Simulation summary

In2SnTe (I-42d), Bi substituting for Sn, 1 in 8
functional: SevenNet-0 (machine-learned potential)
substitution energy: -0.03 eV

La3FeAl3Si2 (P31m), As substituting for Si, 1 in 6
functional: PET-MAD-S 1.6 (machine-learned potential)
substitution energy: -1.23 eV

Sc4InSe6 (No. 11), lead incorporated on the indium sublattice, 1 in 4
functional: r2SCAN+rVV10
remark: doubtful: it includes the strain energy of another functional's geometry
substitution energy: -0.16 eV

Cu3BiSe4 (No. 31), cadmium incorporated on the copper sublattice (site 1 of 2), 1 in 12
functional: SOGGA
remark: doubtful: it includes the strain energy of another functional's geometry
substitution energy: -0.51 eV

B11 TiAu, silver incorporated on the gold sublattice, 1 in 16
functional: PET-OMat-S (machine-learned potential)
substitution energy: 0.75 eV

ferroelectric lithium metatantalate, antimony incorporated on the tantalum sublattice, 1 in 14
functional: PET-MAD-S 1.6 (machine-learned potential)
substitution energy: 5.66 eV

Ti4Si2CN (No. 164), aluminum incorporated on the silicon sublattice, 1 in 8
functional: r2SCAN
substitution energy: 0.16 eV

Ca2AgGa6Sn (C222), Sr substituting for Ca, 1 in 6
functional: SOGGA11
remark: doubtful: it includes the strain energy of another functional's geometry
substitution energy: -0.10 eV